First-principles data

[PET-OMAD-S (machine-learned potential)] Al3Zn2Nb (space group P4/mmm): elastic constant C44 = 8.92 GPa, Poisson's ratio (Hill average) = 0.384
[SevenNet-0 (machine-learned potential)] SnAu2Sr (space group R-3m): elastic constant C44 = 17.17 GPa, Poisson's ratio (Hill average) = 0.376, longitudinal speed of sound in a polycrystal = 2.778 km/s, transverse speed of sound in a polycrystal = 1.240 km/s, elastic Debye temperature = 140.3 K